{"formula": "HfS₂Br₂", "sg": "No. 12", "xc": "PET-OMAD-S+D3(BJ) (machine-learned potential)", "mean atomic volume [Å3/atom]": 23.6}